Compound  Space group  System  Functional  Result
RuMgO4(001)  P2_1/c  thickness t = 10.0 Å  WC  density of states within about 0.2 eV of the Fermi energy 0.810 states/eV per atom
YB6 (yttrium hexaboride)  Pm-3m  vanadium on the Y site, 1 of 8 replaced  SevenNet-0 (machine-learned potential)  substitution energy 1.52 eV